wurtzite ZnO (P63mc), S on O's site, charge +1, spin 1/2, about C1 symmetry, nucleus: Zn with 3 O at 1.93 to 1.94 Å and 1 S at 2.28 Å, 2.28 Å from the atom with the most spin, the higher in isotropic coupling's size of 2 such by hybrid DFT (HSE06) (remark: this charge is never the stable one; not fully relaxed; probably depends on the cell's size; sensitive to the k-mesh; the isotropic part lacks core polarization) → principal ⁶⁷Zn hyperfine value (smallest in size) -17.5 MHz, principal ⁶⁷Zn hyperfine value (middle in size) -29.1 MHz, principal ⁶⁷Zn hyperfine value (largest in size) -34.3 MHz
InGaZnO4 (P2/m), Ga antisite on the Zn site next to a Li-for-Zn substitution, Ga and Zn ordered in rows, charge +1, spin 1/2, about C1 symmetry, nucleus: Zn with 4 O at 1.96 to 2.04 Å, 2.04 Å from the atom with the most spin by hybrid DFT (HSE06) (remark: the isotropic part lacks core polarization) → principal ⁶⁷Zn hyperfine value (smallest in size) -12.7 MHz, principal ⁶⁷Zn hyperfine value (middle in size) -13.1 MHz, principal ⁶⁷Zn hyperfine value (largest in size) -15.0 MHz
cubic GaAs, Si-for-As substitution next to a Zn-for-Ga substitution, charge -1, spin 1/2, about C3v symmetry, nucleus: Zn with 3 As at 2.43 Å and 1 Si at 2.55 Å, part of the defect, 2.55 Å from the atom with the most spin by hybrid DFT (HSE06) (remark: the isotropic part lacks core polarization) → principal ⁶⁷Zn hyperfine value (smallest in size) -8.20 MHz, principal ⁶⁷Zn hyperfine value (middle in size) -8.20 MHz, principal ⁶⁷Zn hyperfine value (largest in size) 23.7 MHz
2H-AlN, Mg-for-Al substitution next to a Zn-for-Al substitution, charge -1, spin 1/2, about Cs symmetry, nucleus: Zn with 4 N at 1.97 to 2.11 Å, part of the defect, 2.11 Å from the atom with the most spin by hybrid DFT (HSE06) (remark: the isotropic part lacks core polarization) → principal ⁶⁷Zn hyperfine value (smallest in size) -29.1 MHz, principal ⁶⁷Zn hyperfine value (middle in size) -53.7 MHz, principal ⁶⁷Zn hyperfine value (largest in size) -57.2 MHz
corundum (Al2O3), Ge-for-Al substitution next to a Zn-for-Al substitution, charge -1, spin 1/2, about C3 symmetry, nucleus: Zn with 6 O at 1.93 to 2.22 Å, part of the defect, 2.8 Å from the atom with the most spin by hybrid DFT (HSE06) (remark: this charge is never the stable one; the isotropic part lacks core polarization) → principal ⁶⁷Zn hyperfine value (smallest in size) -0.95 MHz, principal ⁶⁷Zn hyperfine value (middle in size) -1.23 MHz, principal ⁶⁷Zn hyperfine value (largest in size) -1.23 MHz